Simulation summary

Compound; Space group; Functional; Formation energy [eV atom⁻¹]
Nb₄N₃; R3̄m, No. 166; r²SCAN; -1.05
CrCdTlBr₆; P312, No. 149; GGA-PBEsol; -0.92